{"compound": "gaseous GeH2Et", "system": "name: ethyldihydridogermanium", "method": "ωB97X-D3(BJ)", "Hirshfeld charge on the Ge atom [e]": 0.20, "Hirshfeld charge on each lone H on the central Ge [e]": -0.07, "Hirshfeld charge on the ethyl ligand [e]": -0.07, "Hirshfeld spin population on the Ge atom": 0.79, "Hirshfeld spin population on each lone H on the central Ge": 0.05, "Hirshfeld spin population on the ethyl ligand": 0.11}
{"compound": "gaseous GeCl3(NMe2)", "system": "name: trichloro(dimethylamino)germane", "method": "ωB97X-D3(BJ)", "Hirshfeld charge on the Ge atom [e]": 0.45, "least positive Hirshfeld charge on one Cl atom [e]": -0.15, "most positive Hirshfeld charge on one Cl atom [e]": -0.12, "Hirshfeld charge on the dimethylamido ligand [e]": -0.06}
{"compound": "gaseous GeCl2(OiPr)⁻", "system": "singlet, anion of: dichloro(isopropoxo)germanium", "method": "ωB97X-D3(BJ)", "Hirshfeld charge on the Ge atom [e]": 0.12, "Hirshfeld charge on each Cl atom [e]": -0.36, "Hirshfeld charge on the isopropoxo ligand [e]": -0.40}
{"compound": "gaseous GeCl2(CO)", "system": "name: carbonyldichlorogermanium", "method": "ωB97X-D3(BJ)", "Hirshfeld charge on the Ge atom [e]": 0.32, "Hirshfeld charge on each Cl atom [e]": -0.21, "Hirshfeld charge on the carbonyl ligand [e]": 0.10}
{"compound": "gaseous GeI2⁻", "system": "doublet, anion of: diiodogermylene", "method": "ωB97X-D3(BJ)", "Hirshfeld charge on the Ge atom [e]": -0.22, "Hirshfeld charge on each I atom [e]": -0.39, "Hirshfeld spin population on the Ge atom": 0.83, "Hirshfeld spin population on each I atom": 0.09}
{"compound": "gaseous GeF2(OH)⁻", "system": "singlet, anion of: difluoro(hydroxo)germanium", "method": "ωB97X-D3(BJ)", "Hirshfeld charge on the Ge atom [e]": 0.07, "Hirshfeld charge on each F atom [e]": -0.37, "Hirshfeld charge on the hydroxo ligand [e]": -0.32}
{"compound": "gaseous GeCl2(NMe2)", "system": "name: dichloro(dimethylamido)germanium", "method": "ωB97X-D3(BJ)", "Hirshfeld charge on the Ge atom [e]": 0.36, "Hirshfeld charge on each Cl atom [e]": -0.17, "Hirshfeld charge on the dimethylamido ligand [e]": -0.03, "Hirshfeld spin population on the Ge atom": 0.50, "Hirshfeld spin population on each Cl atom": 0.12, "Hirshfeld spin population on the dimethylamido ligand": 0.27}
{"compound": "gaseous GeEt4", "system": "name: tetraethylgermane", "method": "ωB97X-D3(BJ)", "Hirshfeld charge on the Ge atom [e]": 0.38, "Hirshfeld charge on each ethyl ligand [e]": -0.10}
{"compound": "gaseous GeMe2Et", "system": "name: ethyldimethylgermanium", "method": "ωB97X-D3(BJ)", "Hirshfeld charge on the Ge atom [e]": 0.27, "Hirshfeld charge on each methyl ligand [e]": -0.10, "Hirshfeld charge on the ethyl ligand [e]": -0.09, "Hirshfeld spin population on the Ge atom": 0.73, "Hirshfeld spin population on each methyl ligand": 0.09, "Hirshfeld spin population on the ethyl ligand": 0.10}
{"compound": "gaseous GeO", "system": "name: germanium monoxide", "method": "ωB97X-D3(BJ)", "Hirshfeld charge on the Ge atom [e]": 0.43, "Hirshfeld charge on the O atom [e]": -0.43}
{"compound": "gaseous GeCl2Br2⁻", "system": "doublet, anion of: dibromodichlorogermane", "method": "ωB97X-D3(BJ)", "Hirshfeld charge on the Ge atom [e]": 0.21, "Hirshfeld charge on each Cl atom [e]": -0.26, "Hirshfeld charge on each Br atom [e]": -0.34, "Hirshfeld spin population on the Ge atom": 0.34, "Hirshfeld spin population on each Cl atom": 0.07, "Hirshfeld spin population on each Br atom": 0.27}
{"compound": "gaseous GeS2⁻", "system": "doublet, anion of: germanium disulfide", "method": "ωB97X-D3(BJ)", "Hirshfeld charge on the Ge atom [e]": 0.04, "Hirshfeld charge on each S atom [e]": -0.52, "Hirshfeld spin population on the Ge atom": 0.48, "Hirshfeld spin population on each S atom": 0.26}
{"compound": "gaseous GeCl4(py)", "system": "name: tetrachloro(pyridine)germanium", "method": "ωB97X-D3(BJ)", "Hirshfeld charge on the Ge atom [e]": 0.41, "least positive Hirshfeld charge on one Cl atom [e]": -0.20, "most positive Hirshfeld charge on one Cl atom [e]": -0.14, "Hirshfeld charge on the pyridine ligand [e]": 0.19}
{"compound": "gaseous GeCl3(OH)⁺", "system": "doublet, cation of: trichloro(hydroxy)germane", "method": "ωB97X-D3(BJ)", "Hirshfeld charge on the Ge atom [e]": 0.59, "least positive Hirshfeld charge on one Cl atom [e]": 0.04, "most positive Hirshfeld charge on one Cl atom [e]": 0.19, "Hirshfeld charge on the hydroxo ligand [e]": -0.03, "Hirshfeld spin population on the Ge atom": 0.01, "lowest Hirshfeld spin population on one Cl atom": 0.00}
{"compound": "gaseous GeF3(NH2)⁻", "system": "doublet, anion of: aminotrifluorogermane", "method": "ωB97X-D3(BJ)", "Hirshfeld charge on the Ge atom [e]": 0.29, "least positive Hirshfeld charge on one F atom [e]": -0.36, "most positive Hirshfeld charge on one F atom [e]": -0.33, "Hirshfeld charge on the amido ligand [e]": -0.23, "Hirshfeld spin population on the Ge atom": 0.64, "lowest Hirshfeld spin population on one F atom": 0.04}
{"compound": "gaseous GeMe(OH)⁺", "system": "doublet, cation of: hydroxo(methyl)germanium", "method": "ωB97X-D3(BJ)", "Hirshfeld charge on the Ge atom [e]": 0.79, "Hirshfeld charge on the methyl ligand [e]": 0.21, "Hirshfeld charge on the hydroxo ligand [e]": 0.00, "Hirshfeld spin population on the Ge atom": 0.59, "Hirshfeld spin population on the methyl ligand": 0.29, "Hirshfeld spin population on the hydroxo ligand": 0.12}